Computed values

| crystal | system | theory | mean length of its Mo-Mo bonds to the surface before the kick [Å] | length of the Mo-N bond anchoring it to the surface prior to recoil [Å] | Bader charge on the kicked Mo atom before the kick [e] | mean Bader charge on the bonded Mo neighbors before the kick [e] | mean Bader charge on the bonded N neighbors before the kick [e] |
|---|---|---|---|---|---|---|---|
| initially clean Mo(110) with 1.2 N atoms added per nm² | recoil ejection of Mo from the surface, surface-normal outward recoil, Mo with 10 Mo-Mo / 1 Mo-N bonds to the surface, 1.10 Å below the topmost atom, lateral cell 0.84 nm², 0 K | r2SCAN | 2.88 | 2.48 | 0.14 | 0.06 | -1.14 |